formula; space group; theory; result
Fe6Ni2Pt; C2/m; r2SCAN; E_f -0.10 eV/atom
orthorhombic Fe2TaB; Cmcm; r2SCAN; E_f -0.36 eV/atom
cubic ZnPtRhFe; F-43m; r2SCAN; "DOS(E_F) (with SOC) 0.65 per eV per atom; cohesive energy with SOC 4.54 eV/atom"
monoclinic AlTaGe; C2/c; r2SCAN; "average partial charge on tantalum by Bader partitioning 0.28 e; average partial charge on aluminum by Bader partitioning 0.47 e; average partial charge on germanium by Bader partitioning -0.75 e"